Computed values

Compound	Symmetry	Case	Functional	Remark	Result
TaSi2	P6_222, no. 180	point defect Hf_Ta	PBEsol on r²SCAN geometries	not checked against measurements	heat of solution of hafnium (references: bulk Hf and bulk Ta) -0.11 eV
TiO2 in non-crystalline form	-	one N2 molecule, at one cell's lowest site, centred 2.07 Å from the nearest atom of the undisturbed glass, closest contact N to Ti 2.43 Å	r²SCAN on r²SCAN+rVV10 geometries	not checked against measurements; a learned potential made the glass	E(host + dissolved gas) − E(host) − E(free gas) 1.54 eV